Simulation summary

- amorphous InGaZnO4, Zn atom (bonded to 5 O; 3.84 Å from the defect) at an O vacancy (charge +2; the missing O was bonded to 3 In and 1 Ga; nearest metals Ga at 2.1 Å, In at 2.3 Å, In at 2.4 Å, In at 2.5 Å and Zn at 3.1 Å): HSE06 on r2SCAN geometries (remark: such values missed their lab check; a learned potential made the glass; includes a lasting rearrangement of the glass) ⁶⁷Zn quadrupolar coupling constant C_Q 25.5 MHz
- amorphous In-Ga-Zn-O (In:Ga:Zn = 3:1:2), Zn atom (bonded to 3 O; 3.22 Å from the defect) at interstitial H (charge -1; as H on metal; nearest metals Zn at 1.7 Å, Ga at 1.8 Å, In at 2.6 Å, Ga at 3.2 Å and Zn at 3.2 Å): HSE06 on r2SCAN geometries (remark: such values missed their lab check; a learned potential made the glass; usually not the lowest form at this charge) ⁶⁷Zn quadrupolar coupling constant C_Q -53.3 MHz